Relaxed structures from a DFT study of a free-standing (001) film of 6 cation layers cut from antipolar orthorhombic (Pbca) ZrO2; indexed on a 10.1 × 5.3 × 5.1 Å cell, bare, doped with 1 Al for Zr and 1 interstitial H per 53 Å² cell

They can include metastable forms, forms that only their symmetry keeps from distorting, and reference structures, such as a clean host or a free molecule. Many lattices were held, and may come from another functional. Learned potentials proposed many of the starting structures, and made any amorphous part.

A film (1 Al, 1 H, 48 O and 23 Zr atoms), relaxed in r2SCAN+rVV10:
73
Lattice="5.2627 0 0 0 10.0684 0 0 0 29.2" pbc="T T F"
O 4.165 0.008 7.014
O 1.535 5.065 7.016
O 1.8 1.955 7.714
O 4.432 3.118 7.71
Zr 5.207 1.353 8.162
Zr 2.577 3.72 8.162
Zr 0.368 6.088 8.245
Zr 2.999 9.052 8.242
O 1.927 7.236 8.776
O 4.558 7.903 8.77
O 3.931 5.274 9.306
O 1.298 9.866 9.301
O 3.849 0.279 9.528
O 1.218 4.791 9.531
O 0.519 2.107 10.208
O 3.152 2.964 10.205
Zr 2.335 1.19 10.731
Zr 4.965 3.88 10.735
Zr 2.476 6.227 10.68
Zr 5.108 8.908 10.676
O 0.65 7.149 11.299
O 3.282 7.987 11.297
O 3.974 0.239 11.986
O 1.343 4.829 11.992
O 3.863 5.297 11.961
O 1.233 9.84 11.953
O 1.927 2.104 12.678
O 4.554 2.967 12.679
Zr 0.171 6.206 13.235
Zr 2.802 8.93 13.23
Zr 0.118 1.182 13.264
Zr 2.749 3.888 13.273
O 4.59 7.976 13.844
O 1.957 7.161 13.85
O 3.848 0.242 14.535
O 1.218 4.829 14.544
O 3.965 5.278 14.506
O 1.33 9.861 14.494
O 0.588 2.125 15.188
O 3.221 2.949 15.207
Zr 2.373 1.171 15.803
Zr 5.01 3.893 15.81
Zr 2.436 6.222 15.78
Zr 5.062 8.92 15.769
O 0.635 7.148 16.399
O 3.269 7.993 16.376
O 1.207 9.856 17.03
O 3.948 0.253 17.091
O 1.318 4.812 17.091
O 3.843 5.281 17.052
O 1.893 2.116 17.713
O 4.548 2.97 17.755
Zr 2.704 3.864 18.348
Zr 0.231 6.2 18.329
Zr 2.816 8.932 18.309
Zr 0.075 1.188 18.383
O 2.055 7.137 18.868
O 4.676 7.984 18.916
O 3.983 5.248 19.507
O 1.352 9.893 19.467
O 3.822 0.231 19.758
O 1.253 4.824 19.77
O 3.22 2.736 20.186
O 0.671 2.108 20.292
Al 2.266 1.151 20.448
Zr 4.829 3.849 20.744
Zr 0.024 8.786 20.794
Zr 2.705 6.347 20.902
O 0.919 7.159 21.376
O 3.558 8.058 21.459
O 1.678 0.16 21.902
O 3.732 4.948 21.995
H 2.319 9.555 22.186

A film (1 Al, 1 H, 48 O and 23 Zr atoms), relaxed in r2SCAN+rVV10:
73
Lattice="5.2627 0 0 0 10.0684 0 0 0 29.4" pbc="T T F"
O 1.514 5.035 6.99
O 4.15 10.045 6.994
O 1.783 1.924 7.692
O 4.413 3.088 7.691
Zr 5.19 1.324 8.142
Zr 2.558 3.692 8.139
Zr 0.346 6.06 8.218
Zr 2.979 9.025 8.222
O 1.906 7.209 8.746
O 4.536 7.876 8.754
O 3.908 5.246 9.276
O 1.279 9.837 9.289
O 3.828 0.253 9.508
O 1.196 4.765 9.502
O 0.498 2.078 10.186
O 3.129 2.936 10.185
Zr 2.313 1.162 10.713
Zr 4.945 3.854 10.708
Zr 2.454 6.206 10.652
Zr 5.082 8.887 10.66
O 0.625 7.125 11.269
O 3.259 7.964 11.28
O 3.842 5.271 11.928
O 1.209 9.813 11.948
O 3.951 0.216 11.971
O 1.321 4.805 11.957
O 1.907 2.076 12.653
O 4.538 2.941 12.658
Zr 0.101 1.157 13.249
Zr 2.725 3.865 13.236
Zr 0.145 6.192 13.201
Zr 2.783 8.914 13.221
O 1.939 7.137 13.806
O 4.566 7.957 13.832
O 3.833 0.226 14.521
O 1.199 4.811 14.498
O 3.941 5.254 14.464
O 1.313 9.83 14.511
O 0.58 2.101 15.157
O 3.2 2.924 15.175
Zr 2.422 6.22 15.729
Zr 2.364 1.155 15.798
Zr 5 3.866 15.754
Zr 5.026 8.909 15.777
O 0.607 7.125 16.344
O 3.222 7.992 16.344
O 1.314 4.795 17.034
O 3.837 5.266 17.002
O 3.925 0.243 17.08
O 1.174 9.837 17.091
O 1.895 2.094 17.692
O 4.558 2.948 17.68
Zr 2.725 3.848 18.282
Zr 0.215 6.145 18.258
Zr 2.751 8.956 18.311
Zr 0.066 1.195 18.415
O 1.99 7.144 18.831
O 4.63 7.957 18.801
O 3.971 5.253 19.47
O 1.348 9.889 19.629
O 3.832 0.217 19.697
O 1.246 4.801 19.701
O 3.272 2.758 20.068
O 0.69 2.151 20.257
Al 2.325 1.223 20.478
Zr 5.158 8.635 20.636
Zr 4.821 3.867 20.73
Zr 2.595 6.271 20.852
O 0.776 7.029 21.321
O 3.418 8.022 21.313
O 3.636 4.911 21.953
O 2.202 0.716 22.137
H 2.686 10.002 22.41

A film (1 Al, 1 H, 48 O and 23 Zr atoms), relaxed in r2SCAN+rVV10:
73
Lattice="5.2627 0 0 0 10.0684 0 0 0 29.6" pbc="T T F"
O 1.484 5.006 7.008
O 4.121 10.018 7.017
O 1.755 1.894 7.714
O 4.385 3.059 7.716
Zr 5.162 1.296 8.164
Zr 2.528 3.664 8.158
Zr 0.319 6.033 8.236
Zr 2.952 8.997 8.246
O 1.881 7.182 8.762
O 4.51 7.85 8.776
O 3.879 5.218 9.291
O 1.253 9.808 9.316
O 3.802 0.226 9.533
O 1.168 4.737 9.518
O 0.471 2.049 10.207
O 3.099 2.908 10.207
Zr 2.286 1.135 10.737
Zr 4.92 3.825 10.724
Zr 2.429 6.183 10.669
Zr 5.055 8.863 10.684
O 0.595 7.097 11.282
O 3.234 7.937 11.306
O 3.815 5.241 11.94
O 3.922 0.188 11.999
O 1.294 4.778 11.968
O 1.18 9.783 11.98
O 1.879 2.044 12.673
O 4.512 2.91 12.676
Zr 2.696 3.835 13.246
Zr 0.112 6.173 13.211
Zr 0.075 1.126 13.279
Zr 2.76 8.897 13.254
O 1.911 7.112 13.802
O 4.53 7.926 13.877
O 1.169 4.791 14.502
O 3.912 5.224 14.469
O 3.81 0.203 14.555
O 1.284 9.798 14.561
O 0.559 2.08 15.171
O 3.176 2.896 15.189
Zr 2.404 6.216 15.708
Zr 2.339 1.133 15.837
Zr 4.978 3.835 15.752
Zr 4.988 8.9 15.84
O 0.592 7.108 16.352
O 3.166 7.982 16.378
O 1.312 4.794 17.03
O 3.809 5.258 17.003
O 3.894 0.257 17.113
O 1.132 9.834 17.171
O 1.888 2.098 17.711
O 4.569 2.959 17.685
Zr 0.17 6.093 18.223
Zr 2.721 3.844 18.296
Zr 2.747 8.991 18.385
Zr 0.052 1.22 18.49
O 4.504 7.879 18.708
O 1.705 7.328 19.087
O 3.951 5.269 19.492
O 3.887 0.184 19.714
O 1.248 4.827 19.697
O 1.387 9.941 19.743
O 3.333 2.749 20.03
O 0.744 2.193 20.294
Al 2.387 1.259 20.543
Zr 0.066 8.439 20.503
Zr 4.847 3.877 20.751
Zr 2.6 6.252 20.963
O 3.555 7.947 21.229
O 0.866 7.008 21.594
O 3.672 4.87 21.998
O 2.486 0.977 22.234
H 2.925 0.207 22.592

A film (1 Al, 1 H, 48 O and 23 Zr atoms), relaxed in r2SCAN+rVV10:
73
Lattice="5.2627 0 0 0 10.0684 0 0 0 29.1" pbc="T T F"
O 4.248 0.012 6.99
O 1.624 5.07 7.002
O 1.887 1.96 7.703
O 4.521 3.124 7.692
Zr 0.029 1.356 8.141
Zr 2.667 3.724 8.147
Zr 0.456 6.088 8.234
Zr 3.083 9.052 8.218
O 4.645 7.903 8.743
O 2.01 7.236 8.77
O 4.02 5.277 9.305
O 1.382 9.867 9.274
O 3.934 0.278 9.501
O 1.306 4.789 9.519
O 0.6 2.107 10.191
O 3.238 2.966 10.185
Zr 5.193 8.9 10.649
Zr 2.422 1.193 10.703
Zr 5.053 3.883 10.726
Zr 2.555 6.22 10.677
O 0.732 7.15 11.297
O 3.365 7.983 11.272
O 1.318 9.838 11.925
O 4.057 0.23 11.953
O 1.421 4.827 11.984
O 3.945 5.299 11.969
O 2.016 2.104 12.647
O 4.637 2.962 12.656
Zr 0.205 1.176 13.218
Zr 0.256 6.2 13.244
Zr 2.873 8.922 13.196
Zr 2.838 3.885 13.265
O 2.046 7.153 13.84
O 4.653 7.973 13.833
O 3.922 0.24 14.494
O 1.316 4.819 14.528
O 4.07 5.271 14.543
O 1.41 9.847 14.482
O 0.654 2.103 15.117
O 3.281 2.961 15.184
Zr 5.11 8.952 15.731
Zr 2.457 1.177 15.785
Zr 5.144 3.841 15.816
Zr 2.507 6.203 15.783
O 0.711 7.165 16.312
O 3.39 7.915 16.461
O 4.012 0.211 17.039
O 1.276 9.855 17.046
O 1.415 4.795 17.099
O 3.882 5.207 17.114
O 1.918 2.205 17.585
O 4.477 2.871 17.623
Al 2.83 3.752 17.804
Zr 0.091 6.31 18.156
Zr 0.182 1.206 18.337
Zr 2.851 9.006 18.362
O 1.931 7.139 18.853
O 4.477 7.877 19.075
O 2.83 4.192 19.517
O 3.927 0.383 19.583
O 1.343 9.847 19.585
H 1.332 3.096 19.88
O 0.346 5.199 19.863
O 0.669 2.434 20.166
Zr 2.005 6.165 20.676
Zr 4.212 3.815 20.878
Zr 5.086 8.912 20.996
Zr 2.367 0.67 21.25
O 0.788 7.294 21.629
O 3.229 8.967 21.635
O 3.331 2.327 21.765
O 3.428 5.358 21.798
O 0.674 0.227 22.11

A film (1 Al, 1 H, 48 O and 23 Zr atoms), relaxed in r2SCAN+rVV10:
73
Lattice="5.2627 0 0 0 10.0684 0 0 0 29.1" pbc="T T F"
O 1.587 5.055 6.981
O 4.214 10.066 6.976
O 1.853 1.945 7.683
O 4.484 3.109 7.671
Zr 5.258 1.343 8.124
Zr 2.631 3.711 8.127
Zr 0.417 6.076 8.21
Zr 3.047 9.042 8.205
O 1.972 7.225 8.746
O 4.607 7.891 8.731
O 3.982 5.264 9.275
O 1.346 9.855 9.262
O 3.898 0.269 9.487
O 1.268 4.78 9.497
O 0.567 2.097 10.171
O 3.204 2.957 10.169
Zr 5.156 8.892 10.636
Zr 2.386 1.184 10.69
Zr 5.019 3.873 10.704
Zr 2.519 6.211 10.651
O 0.7 7.143 11.282
O 3.327 7.975 11.252
O 4.024 0.223 11.942
O 3.914 5.289 11.936
O 1.282 9.829 11.915
O 1.39 4.82 11.964
O 1.982 2.091 12.632
O 4.611 2.951 12.641
Zr 0.177 1.166 13.213
Zr 2.81 3.879 13.24
Zr 0.219 6.19 13.226
Zr 2.839 8.912 13.177
O 2.01 7.148 13.834
O 4.617 7.967 13.805
O 3.894 0.217 14.489
O 1.287 4.799 14.506
O 4.028 5.257 14.496
O 1.386 9.831 14.476
O 0.638 2.083 15.118
O 3.257 2.937 15.16
Zr 5.095 8.912 15.71
Zr 2.446 1.162 15.775
Zr 5.114 3.839 15.775
Zr 2.44 6.194 15.776
O 0.621 7.101 16.249
O 3.381 7.88 16.506
O 4 0.184 17.038
O 3.837 5.169 17.028
O 1.253 9.836 17.043
O 1.369 4.76 17.098
O 1.942 2.178 17.608
O 4.482 2.843 17.594
Al 2.833 3.742 17.776
Zr 0.001 6.223 18.212
Zr 0.192 1.199 18.326
Zr 2.83 8.985 18.336
O 1.646 7.284 18.667
O 3.023 4.342 19.438
O 4.06 7.52 19.374
O 4.02 0.231 19.592
O 1.406 9.857 19.606
H 1.343 3.105 19.852
O 0.536 5.198 19.858
O 0.682 2.447 20.131
Zr 2.268 6.308 20.489
Zr 4.328 3.898 20.876
Zr 5.155 8.934 21.049
Zr 2.462 0.678 21.265
O 1.037 7.368 21.502
O 3.367 2.403 21.657
O 3.559 5.466 21.744
O 3.392 9.128 21.879
O 0.764 0.248 22.124

A film (1 Al, 1 H, 48 O and 23 Zr atoms), relaxed in r2SCAN+rVV10:
73
Lattice="5.2627 0 0 0 10.0684 0 0 0 29" pbc="T T F"
O 1.643 5.032 7
O 4.269 10.043 6.993
O 1.908 1.922 7.702
O 4.541 3.087 7.694
Zr 0.05 1.319 8.143
Zr 2.687 3.687 8.147
Zr 0.474 6.052 8.23
Zr 3.103 9.017 8.221
O 4.664 7.868 8.746
O 2.03 7.2 8.764
O 4.038 5.241 9.298
O 1.402 9.831 9.278
O 3.954 0.243 9.503
O 1.324 4.755 9.516
O 0.621 2.072 10.191
O 3.258 2.931 10.186
Zr 2.441 1.158 10.706
Zr 5.072 3.848 10.723
Zr 2.574 6.186 10.671
Zr 5.211 8.866 10.652
O 0.753 7.115 11.294
O 3.383 7.949 11.272
O 1.338 9.803 11.929
O 4.078 0.197 11.958
O 1.443 4.793 11.981
O 3.966 5.264 11.96
O 2.036 2.069 12.647
O 4.661 2.927 12.657
Zr 0.229 1.142 13.224
Zr 0.275 6.166 13.238
Zr 2.897 8.886 13.198
Zr 2.86 3.852 13.261
O 2.065 7.119 13.843
O 4.678 7.941 13.827
O 3.947 0.202 14.5
O 1.335 4.781 14.526
O 4.087 5.234 14.528
O 1.438 9.814 14.483
O 0.683 2.064 15.13
O 3.307 2.919 15.18
Zr 5.145 8.914 15.73
Zr 2.49 1.139 15.793
Zr 5.16 3.809 15.807
Zr 2.52 6.163 15.784
O 0.725 7.121 16.314
O 3.424 7.874 16.46
O 4.052 0.173 17.048
O 1.31 9.817 17.045
O 1.432 4.747 17.099
O 3.905 5.162 17.08
O 1.959 2.165 17.613
O 4.507 2.836 17.635
Al 2.846 3.722 17.825
Zr 0.104 6.243 18.167
Zr 0.226 1.191 18.345
Zr 2.885 8.948 18.339
O 1.919 7.115 18.802
O 4.439 7.748 19.163
O 2.964 4.306 19.484
O 3.988 0.255 19.594
O 1.427 9.794 19.586
O 0.44 5.156 19.87
O 0.517 2.283 20.23
Zr 2.109 6.123 20.625
H 0.299 1.633 20.947
Zr 4.28 3.841 20.856
Zr 5.182 8.848 20.989
Zr 2.542 0.598 21.248
O 0.934 7.285 21.62
O 3.399 2.307 21.727
O 3.505 5.371 21.807
O 3.392 8.98 21.802
O 0.733 0.297 22.007

A film (1 Al, 1 H, 48 O and 23 Zr atoms), relaxed in r2SCAN+rVV10:
73
Lattice="5.2627 0 0 0 10.0684 0 0 0 29.1" pbc="T T F"
O 1.474 4.995 6.996
O 4.115 10.004 7.014
O 1.749 1.882 7.693
O 4.377 3.048 7.706
Zr 2.518 3.65 8.145
Zr 5.158 1.285 8.154
Zr 0.317 6.031 8.223
Zr 2.951 8.99 8.253
O 1.88 7.176 8.747
O 4.51 7.844 8.783
O 3.876 5.215 9.277
O 1.25 9.801 9.322
O 3.803 0.225 9.532
O 1.169 4.742 9.513
O 0.473 2.055 10.183
O 3.092 2.904 10.189
Zr 2.28 1.13 10.732
Zr 4.91 3.825 10.697
Zr 2.431 6.179 10.656
Zr 5.046 8.856 10.695
O 0.607 7.095 11.294
O 3.21 7.946 11.283
O 3.814 5.251 11.94
O 3.908 0.189 12.001
O 1.292 4.773 11.976
O 1.158 9.791 11.989
O 4.529 2.925 12.621
O 1.89 2.034 12.66
Zr 0.149 6.126 13.213
Zr 2.731 8.887 13.241
Zr 0.045 1.16 13.28
Zr 2.712 3.828 13.25
O 4.52 7.911 13.785
O 1.885 7.139 13.88
O 1.213 4.808 14.548
O 3.935 5.203 14.496
O 3.777 0.213 14.574
O 1.308 9.855 14.558
O 3.255 2.785 15.045
O 0.723 2.128 15.114
Al 2.353 1.219 15.301
Zr 5.069 8.79 15.655
Zr 4.982 3.777 15.766
Zr 2.451 6.132 15.806
O 3.249 7.989 16.339
O 0.697 7.138 16.441
O 2.252 0.605 16.993
O 1.42 4.676 17.12
O 3.942 5.269 17.064
O 4.747 9.93 17.269
O 4.356 2.772 17.506
H 2.197 1.326 17.665
Zr 2.996 8.914 18.281
Zr 0.34 6.183 18.372
Zr 2.905 3.964 18.523
Zr 5.143 1.287 18.631
O 1.686 2.271 18.927
O 2.1 7.202 18.865
O 4.663 7.842 18.973
O 1.329 9.874 19.398
O 4.137 5.258 19.58
O 3.891 0.15 19.796
O 1.456 4.874 19.78
O 4.054 2.686 20.121
Zr 2.235 1.213 20.805
Zr 0.151 8.657 20.881
Zr 2.827 6.396 20.961
Zr 5.194 4.091 21.085
O 0.926 6.889 21.397
O 3.597 8.113 21.497
O 1.317 2.764 21.641
O 1.149 10.065 21.902
O 3.792 5.046 22.104

A film (1 Al, 1 H, 48 O and 23 Zr atoms), relaxed in r2SCAN+rVV10:
73
Lattice="5.2627 0 0 0 10.0684 0 0 0 29.1" pbc="T T F"
O 1.58 5.027 7.025
O 4.206 10.035 7.022
O 1.841 1.915 7.72
O 4.477 3.078 7.722
Zr 5.251 1.311 8.171
Zr 2.621 3.678 8.171
Zr 3.041 9.008 8.248
Zr 0.41 6.044 8.256
O 1.965 7.194 8.797
O 4.598 7.856 8.78
O 3.971 5.233 9.317
O 1.338 9.822 9.297
O 3.891 0.229 9.54
O 1.259 4.748 9.541
O 0.556 2.061 10.215
O 3.189 2.919 10.209
Zr 2.371 1.14 10.732
Zr 5.001 3.841 10.74
Zr 2.513 6.181 10.698
Zr 5.152 8.861 10.685
O 0.698 7.109 11.329
O 3.336 7.932 11.328
O 1.272 9.793 11.947
O 4.009 0.186 12.006
O 1.375 4.784 12.005
O 3.9 5.259 11.976
O 1.982 2.04 12.673
O 4.603 2.934 12.666
Zr 0.147 1.151 13.248
Zr 2.778 3.843 13.285
Zr 0.211 6.17 13.258
Zr 2.871 8.873 13.256
O 2.009 7.129 13.885
O 4.637 7.935 13.91
O 4.004 5.191 14.516
O 1.391 9.848 14.462
O 3.878 0.237 14.604
O 1.269 4.825 14.564
O 0.772 2.093 15.127
O 3.285 2.782 15.123
Al 2.409 1.182 15.287
Zr 5.048 3.755 15.773
Zr 2.53 6.207 15.796
Zr 5.206 9.004 15.821
O 3.434 7.993 16.424
O 0.839 7.298 16.517
O 2.097 0.274 16.851
O 3.973 5.293 17.049
O 1.42 4.789 17.072
O 4.668 0.017 17.456
H 1.913 1.06 17.484
O 4.439 2.847 17.582
O 1.696 2.199 18.345
Zr 0.316 6.172 18.336
Zr 3.013 8.909 18.289
Zr 2.812 3.884 18.39
Zr 5.119 1.463 18.893
O 2.079 7.198 18.972
O 4.672 7.832 19.005
O 1.33 9.869 19.488
O 4.059 5.245 19.561
O 1.356 4.769 19.731
O 3.912 0.063 19.986
O 3.7 2.708 20.092
Zr 2.214 0.875 20.932
O 0.792 2.271 20.909
Zr 2.677 6.308 20.929
Zr 0.043 8.528 20.923
Zr 4.992 4.079 20.963
O 0.77 6.702 21.412
O 3.513 7.974 21.564
O 3.585 4.878 22.074
O 1.171 9.779 22.078

A film (1 Al, 1 H, 48 O and 23 Zr atoms), relaxed in r2SCAN+rVV10:
73
Lattice="5.2627 0 0 0 10.0684 0 0 0 29.1" pbc="T T F"
O 1.542 5.055 6.998
O 4.186 10.057 7.007
O 1.815 1.94 7.689
O 4.441 3.103 7.7
Zr 5.226 1.343 8.149
Zr 2.587 3.709 8.146
Zr 0.38 6.085 8.223
Zr 3.016 9.048 8.241
O 1.936 7.238 8.763
O 4.569 7.896 8.784
O 3.937 5.269 9.256
O 1.315 9.857 9.308
O 3.864 0.278 9.525
O 1.231 4.801 9.519
O 0.533 2.104 10.178
O 3.151 2.961 10.189
Zr 2.339 1.182 10.727
Zr 4.969 3.884 10.697
Zr 2.493 6.236 10.663
Zr 5.118 8.914 10.682
O 0.683 7.171 11.333
O 3.306 7.985 11.31
O 3.879 5.298 11.895
O 3.978 0.231 11.992
O 1.338 4.835 11.989
O 1.235 9.829 11.976
O 1.932 2.082 12.644
O 4.571 2.966 12.62
Zr 2.752 3.875 13.196
Zr 2.803 8.913 13.236
Zr 0.109 1.189 13.274
Zr 0.237 6.224 13.257
O 2.016 7.141 13.874
O 4.586 7.942 13.931
O 3.986 5.222 14.373
O 1.344 9.896 14.542
O 3.867 0.189 14.552
O 1.226 4.776 14.616
O 0.591 2.247 15.099
O 3.34 2.926 15.075
Al 4.975 3.859 15.285
Zr 2.38 1.294 15.775
Zr 5.132 8.894 15.771
Zr 2.583 5.947 15.879
O 0.911 7.159 16.289
O 4.465 4.843 16.736
O 3.728 7.512 16.917
O 3.95 0.101 17.052
O 1.256 9.788 17.106
O 1.684 2.197 17.517
O 1.731 5.007 17.485
H 4.402 3.569 17.565
O 4.127 2.713 18.029
Zr 0.046 6.281 18.052
Zr 0.156 1.113 18.397
Zr 2.833 8.924 18.403
Zr 2.311 3.561 18.902
O 1.588 7.366 18.876
O 3.896 5.054 19.315
O 3.982 0.237 19.633
O 4.091 7.703 19.665
O 1.418 9.912 19.681
O 0.838 2.488 19.928
O 1.264 5.045 20.138
Zr 2.563 6.574 20.694
O 3.316 2.795 20.782
Zr 4.791 4.174 20.869
Zr 2.503 0.898 21.159
Zr 5.22 9.09 21.163
O 1.189 7.578 21.648
O 3.82 5.517 21.902
O 3.498 9.505 22.046
O 0.835 0.554 22.102

A film (1 Al, 1 H, 48 O and 23 Zr atoms), relaxed in r2SCAN+rVV10:
73
Lattice="5.2627 0 0 0 10.0684 0 0 0 29.1" pbc="T T F"
O 1.554 5.044 6.997
O 4.192 10.046 6.997
O 1.823 1.93 7.69
O 4.45 3.093 7.688
Zr 5.231 1.332 8.142
Zr 2.598 3.698 8.144
Zr 0.388 6.07 8.222
Zr 3.022 9.034 8.229
O 1.942 7.223 8.765
O 4.574 7.881 8.771
O 3.948 5.255 9.263
O 1.319 9.843 9.292
O 3.87 0.261 9.512
O 1.239 4.784 9.517
O 0.536 2.089 10.174
O 3.164 2.947 10.184
Zr 2.347 1.168 10.712
Zr 4.98 3.87 10.702
Zr 2.498 6.217 10.665
Zr 5.126 8.896 10.668
O 0.687 7.156 11.33
O 3.315 7.965 11.305
O 3.882 5.283 11.907
O 3.986 0.214 11.976
O 1.344 4.823 11.987
O 1.246 9.813 11.958
O 1.943 2.071 12.624
O 4.586 2.959 12.631
Zr 2.755 3.858 13.201
Zr 2.813 8.898 13.226
Zr 0.124 1.164 13.255
Zr 0.233 6.211 13.257
O 2.013 7.128 13.881
O 4.587 7.926 13.926
O 3.996 5.215 14.403
O 3.878 0.173 14.534
O 1.353 9.872 14.524
O 1.229 4.755 14.606
O 0.603 2.212 15.067
O 3.351 2.901 15.06
Al 4.992 3.806 15.234
Zr 2.386 1.268 15.773
Zr 5.129 8.901 15.773
Zr 2.56 5.981 15.865
O 0.892 7.14 16.291
O 4.528 4.738 16.75
O 3.734 7.496 16.908
O 3.934 0.107 17.031
O 1.248 9.791 17.091
H 4.382 3.922 17.39
O 1.695 2.218 17.48
O 1.787 5.037 17.482
O 4.132 2.717 18.079
Zr 0.105 6.321 18.117
Zr 0.129 1.204 18.387
Zr 2.852 8.964 18.405
Zr 2.381 3.547 18.873
O 1.61 7.401 18.883
O 3.951 5.078 19.292
O 4.023 0.227 19.632
O 4.137 7.705 19.635
O 1.458 9.939 19.674
O 0.897 2.504 19.931
O 1.309 5.076 20.107
Zr 2.618 6.579 20.695
O 3.363 2.808 20.801
Zr 4.847 4.173 20.842
Zr 2.547 0.907 21.154
Zr 0.009 9.104 21.15
O 1.238 7.584 21.636
O 3.881 5.523 21.881
O 3.544 9.502 22.031
O 0.882 0.557 22.103
